Q: What does r2SCAN give for Cl substituting for O (next to 4 Ga) in CuGa5O8 (space group F-43m) (1 in 16)?
A: The D(E) averaged from about 0.4 eV below to about 0.4 eV above E_F is 0.108 states/eV per atom, the net spin magnetisation per cell is 0.000 Bohr magnetons and the maximum spin magnetic moment on a single atom is 0.000 Bohr magnetons.